First-principles data

Within HSE06, copper beryllium gallium sulfide (CuBe2GaS4) (space group I-42m) is found to have a volume of 16.5 Å³/atom. Within HSE06, SbAs3Te6 (space group Cm) is found to have a computed band gap of 0.70 eV. Within r2SCAN, WZn3 intermetallic (space group Pm-3m) is found to have a density of 11.31 g/cm³, an energy above competing phases of 110 meV/atom, a cohesive energy of 2.99 eV/atom and a states at Fermi level of 0.20 per eV per atom. The (100) surface plane of rhodium aluminum silicide (RhAlSi) (space group P2_1/m) was studied in r2SCAN, where its adsorption energy of H by r2SCAN equals -0.544 eV, its adsorption energy of CO by r2SCAN equals -0.51 eV and its adsorption energy of H less that of CO by r2SCAN equals -0.04 eV.